## hydroxylated monoclinic ZrO2(-111), with 4.5 bridging OH per nm², reaction [C6H6N]* + Ru(tmm)(CO)3 → [C6H6N]Ru(tmm)(CO)2* + CO (Ru(tmm)(CO)3 = tricarbonyl(trimethylenemethane)ruthenium) at a full inhibitor layer of aniline (bound by aniline + OH* → C6H6N* + H2O; 2.3 per nm²), 1.33 nm² cell, gas at 10 Pa
transition-state theory on rev-vdW-DF2//r2SCAN+rVV10 results
remark: not checked against measurements; an unconfirmed saddle; the separated products may be too high; with estimated vibrations
log10 of the site-normalised net rate (s⁻¹) at 150 °C, parallel reactions not considered: -16.5
log10 of the site-normalised net rate (s⁻¹) at 250 °C, parallel reactions not considered: -13.5
log10 of the site-normalised net rate (s⁻¹) at 350 °C, parallel reactions not considered: -11.4